Within MS0, neutral antisite Al on the Mg sublattice (Al_Mg) (next to 12 Mg) in AlCuMg₁₄ (space group P6̄m2) (periodic cell with 48 atoms) is found to have a density of states within about 0.4 eV of the Fermi level of 0.323 states/eV per atom. Within DFT-PBEsol, a (100) slab of Au₂RhY (space group I4/mmm) (8.0 Å thick) is found to have a density of states within about 0.2 eV of the Fermi level of 0.542 states/eV per atom. Within HISS, Ti4Nb3 (space group I4/mmm) is found to have a calculated band gap of 0.00 eV. Within DFT-HSE06, a (010) slab of Al₂GaSb₃ (space group Cc) (13.0 Å thick) is found to have a calculated band gap of 1.17 eV. Ga on the Al site (Ga_Al) (next to 8 Ag and 4 Al) in Al₃Ag₅ (space group P4̄m2) (1-in-12 replacement) was studied in LAK, where its density of states within about 0.4 eV of the Fermi level equals 0.256 states/eV per atom. Within DFT-HSE06, a neutral W-site vacancy (V_W) in NiPt₆W (space group P4/mmm) (32 atoms per supercell, pure elements as reference) (remark: doubtful: it includes the strain energy of another functional's geometry) is found to have a formation energy of 1.84 eV. A (110) slab of WTa (space group Fd3̄m) (9.1 Å thick) was studied in DFT-r2SCAN, where its work function equals 4.83 eV. Within PBEsol+DMFT, Nb on the Pt site (Nb_Pt) in Cu3Au-type Cu₃Pt (1-in-8 replacement) is found to have a largest lasting moment of a d shell in the paramagnet of 0.310 μB and a largest instantaneous moment of a d shell of 1.819 μB. Within DFT-PBEsol, a neutral Zr vacancy in ZrPd3 (space group Pm-3m) (32-atom cell) (remark: doubtful: the average over energy may be far from the value at the Fermi level itself, and can even change the other way) is found to have a density of states within about 0.4 eV of the Fermi level of 0.279 states/eV per atom. Zn₄Pd₃Ti (space group P4/mmm) was studied in DFT-r2SCAN, where its lattice constant a equals 3.061 Å, its lattice constant c equals 12.25 Å, its density equals 9.098 g/cm³, its mean distance to the nearest neighbour equals 2.634 Å and its mean distance from Ti to its 14 nearest neighbours equals 2.885 Å. Within DFT-PBEsol, In substituting for Ge in Ba2GeAs2 (space group P21/c) (1 in 8) is found to have a substitution energy of 0.59 eV. The (110) surface of WTi3Mo2C6 (space group C2/m) (8.6 Å film) was studied in DFT-r2SCAN, where its mean distance to the nearest neighbour equals 2.028 Å, its distance between the film's outermost nuclei equals 7.823 Å and its shortest distance between two atoms equals 1.919 Å. Within DFT-r2SCAN, a (010) slab of HfSiC₂ (space group Pmc2₁) (6.2 Å thick) is found to have an ionization potential of 3.99 eV. A (001) slab of Fe₄ZrSi₂ (space group P4₂/mnm) (5.5 Å thick) was studied in PET-OMat-S (machine-learned potential), where its surface energy equals 2.52 J/m². A neutral Cu vacancy in CuHg2GaSe4 (space group I-42m) (32-atom cell, from the pure elements) was studied in DFT-r2SCAN, where its formation energy equals 0.69 eV. Within PBEsol+DMFT, a neutral vanadium-site vacancy (v_V) (site 2 of 3) in V₅KS₈ (space group C2/m) (periodic cell with 28 atoms) is found to have a largest lasting moment of a d shell in the paramagnet of 0.987 μB and a largest instantaneous moment of a d shell of 2.006 μB. Within DFT-r2SCAN, Sn on the Bi site (Sn_Bi) in BiPb₃Pt (space group P4₂/mnm) (1-in-8 replacement) is found to have a lattice constant a of 11.52 Å, a lattice constant c of 4.153 Å, a mean distance from the doped site to its 2 nearest neighbours of 2.742 Å and a change in volume per atom of -0.629 %. Within DFT-PBEsol, neutral O in an interstitial position (Oᵢ) in Tl₂SeI₄ (space group I4/mmm) (periodic cell with 28 atoms) is found to have a calculated widest gap near the Fermi level of 0.893 eV and a calculated gap between filled and empty levels of 0.893 eV. Within DFT-HSE06, a (100) slab of PuOF (space group P4/nmm) (7.8 Å thick) (remark: doubtful) is found to have a calculated band gap of 2.01 eV. Within DFT-PBEsol, ordered Al₀.₇₅Ga₀.₂₅P₀.₅Sb₀.₅ (space group Pm) is found to have a shear modulus (Hill average) of 34.06 GPa, a Young's modulus (Hill average) of 87.00 GPa, a highest zone-centre vibration of the computed cell of 413.3 cm⁻¹, an energy of mixing from Ga2PSb and Al2PSb in the Pmn21 structure of 17.12 meV/atom, a Poisson's ratio (Hill average) of 0.277 and a Vickers hardness (empirical estimate) of 5.143 GPa. TaB2 (space group P-3m1) was studied in DFT-PBEsol, where its density of states within about 0.4 eV of the Fermi level equals 0.331 states/eV per atom. WRh3 (space group P63/mmc) was studied in SCAN, where its density of states within about 0.4 eV of the Fermi level equals 0.663 states/eV per atom. IrCrTi₂ (space group Fm3̄m) was studied in HLE17 (remark: doubtful), where its density of states within about 0.4 eV of the Fermi level equals 0.846 states/eV per atom, its spin polarisation near the Fermi level equals -45.60 % and its largest spin moment on one atom equals 3.383 μB. A (001) slab of Hf₂Y₂N₃ (space group C2/m) (5.5 Å thick) was studied in DFT-HSE06 (remark: doubtful: it includes the strain energy of another functional's geometry), where its surface energy equals 1.86 J/m².